First-principles data

Q: What does DFT-r2SCAN give for Cr2FeCo3Ga2C2 in Fmmm?
A: The average distance between Fe and its 2 nearest neighbours is 1.907 angstrom.